DFT results

Task: estimate the RPBE on rescaled r2SCAN geometries result for P bound to the N vacancy in HfN (Fm-3m, cubic) (P coordinated by 6 Hf) (remark: not checked against measurements; the small cell strains the interstitial, raising its energy).
Answer: ZPE-uncorrected E_bind(P_i–vacancy) with attraction taken as positive 5.41 eV and energy released when the vacancy captures an interstitial P atom (positive if exothermic, with r²SCAN zero-point correction) 5.41 eV